* triclinic Pb5Ti5O14 (lead titanium oxide) (space group P1): r2SCAN+U shifted to the HSE06 gap refractive index at 589 nm (at 34° from a) 2.95, refractive index at 589 nm (at 16° from c) 2.96, refractive index at 589 nm (at 35° from b) 3.28